DFT results

PdNiCaP2 (space group #119) by r²SCAN → magnetic moment 0.00 μB per atom
LiCdGaF6 (space group P-31c) by r²SCAN → computed band-gap energy 5.30 eV
K2NH5 (space group #8) by optB86b-vdW → mean atomic volume 15.3 Å3/atom
LuAgPb (space group F-43m) by GGA-PBEsol → ω_log 9.0 meV, λ⟨ω²⟩ 12 meV²
Al2CuHo (space group #166) by r²SCAN → ρph(300 K) along the best-conducting direction (r2SCAN) 30.77 uOhm cm, resistivity anisotropy ρ_max/ρ_min (r2SCAN) 1.96, electron-phonon resistivity at 77 K in the Ziman approximation 5.94 uOhm cm, temperature coefficient of the phonon-limited resistivity at 300 K in r2SCAN 0.367 % per K, r2SCAN Drude scattering time τ at 300 K 9.8 fs, ħω_p (r²SCAN) 3.69 eV
Ba4PdTe3 (space group Im-3m) by r²SCAN+rVV10 → min. optical phonon freq. -27 cm⁻¹, highest zone-centre vibrational frequency including the LO shift 127 cm⁻¹
CuHf2 (space group #140) by PBEsol with the coupling to phonons → linear specific heat coefficient 21.13 mJ/(mol K²)
Nb2NS2 (space group #164) by r²SCAN+rVV10 → mean atomic volume 16.0 Å3/atom
HfBrCl4 (space group #2) by optB86b-vdW → theoretical density 3.80 g/cm3
TlScO2 (space group R-3m) by HSE06 → computed minimum direct band gap 1.74 eV
PdLiKAs2 (space group #63) by r²SCAN+rVV10 → static dielectric constant 22.4
In2Ca3N4 (space group #58) by r²SCAN → mean atomic volume 15.4 Å3/atom
SnAuBaSb (space group #63) by r²SCAN+rVV10 → mean atomic volume 29.2 Å3/atom
Al2PbS4 (space group #79) by r²SCAN+rVV10 → ΔEf -1.10 eV atom⁻¹
Cs2GeI4 (space group Fmm2) by r²SCAN+rVV10 → mean atomic volume 46.3 Å3/atom
CuLaSi3 (space group #107) by LDA → theoretical density 5.64 g/cm3, density of states at the Fermi energy 0.43 per eV per atom
AlNb6Te (space group #200) by r²SCAN → line resistivity at 8 nm linewidth and 300 K (square cross-section, r2SCAN) 204.1 uOhm cm
B2AsS (space group #164) by r²SCAN+rVV10 → theoretical density 3.85 g/cm3, formation energy with respect to competing phases 148 meV per atom, cohesive energy Ec 4.84 eV atom⁻¹
Ti3ThNa2O9 (space group #165) by r²SCAN → theoretical density 5.55 g/cm3, formation energy with respect to competing phases 17 meV per atom, cohesive energy Ec 6.42 eV atom⁻¹
PdMgLa (space group #189) by r²SCAN → ΔEf -0.66 eV atom⁻¹
Ta2ScTbO8 (space group #3) by r²SCAN → ΔEf -3.50 eV atom⁻¹
MnKP (space group #129) by r²SCAN+rVV10 → electron density-of-states effective mass 3.70 m_0, effective electron mass mn* in the direction of lowest mass 1.44 m_0, maximum directional electron effective mass 1.60 m_0, vertical energy gap from the conduction band edge to the next band up 0.00 eV, hole DOS mass 2.85 m_0, effective hole mass mh* along the direction of smallest mass 0.51 m_0
AsTeCl (space group C2/m) by r²SCAN+rVV10 → mean atomic volume 26.8 Å3/atom
Nb2CuZn3 (space group R-3m) by r²SCAN → ΔEf -0.17 eV atom⁻¹
V4TaC5 (space group #87) by r²SCAN → ΔEf -0.53 eV atom⁻¹
TlSCN (space group #57) by HSE06 → computed minimum direct band gap 2.89 eV
ZrIBr (space group P-3m1) by HSE06 → computed band-gap energy 0.76 eV
Be2Mg2La3Si4 (space group #47) by r²SCAN → line resistivity at 8 nm linewidth and 300 K (square cross-section, r2SCAN) 59.2 uOhm cm
ErNb3C4 (space group R-3m) by anisotropic Eliashberg theory in r²SCAN → anisotropic Eliashberg Tc (r2SCAN) 21.3 K
Sn2Y3Ge3 (space group #63), wavelength: 633, thickness: 10 by r²SCAN+rVV10, for the best-conducting or the mean polarisation → lowest plasmon excitation energy (polarization-averaged or polarized along the best-conducting direction) 14.89 eV
GeS (space group #63) by r²SCAN+rVV10 → ΔEf -0.27 eV atom⁻¹ [experiment: GeS (Pnma): formation enthalpy -69 kJ/mol (298 K)]
Ta2AlC MAX phase (space group P63/mmc) by r²SCAN+rVV10 → ΔEf -0.60 eV atom⁻¹